First-principles data

InAsO$_{3}$ in R3m, T/K = 600 by r2SCAN → frequency below which heat is carried in 100 nm grains (50%) 61 cm-1, frequency below which heat is carried in 100 nm grains (90%) 128 cm-1